{"formula": "ordered Ga₀.₇₅Al₀.₂₅P", "sg": "P4̄3m, #215", "case": "Er substitutional on Al (Er_Al), ordered alloy", "xc": "HSE06", "shortest Er–P bond length, q = 0 [Å]": 2.63, "displacement of Er from the lattice site in charge state 0 [Å]": 0.03}